Computed values

Formula & Symmetry & Method & Result \\
\hline
Ba2H8KRh & P-3m1 & r2SCAN & electron effective mass 1.20 electron masses \\
CaPtGe3 & I4mm & r2SCAN & interband ε2 (3 eV) 19; interband ε2 (5 eV) 7.2 \\
O8VW2Y & P2/c & HSE06 & calculated band gap 0.9 eV \\
AgGaCr2O8·2H2O & P-1 & r²SCAN shifted to the HSE06 gap & calculated onset above band gap 0.14 eV; onset of direct absorption at 10 per μm 2.98 eV; direct absorption at 589 nm 0.00 per μm; efficiency of an ideal solar cell 0.5 μm thick by direct absorption 6.7 % \\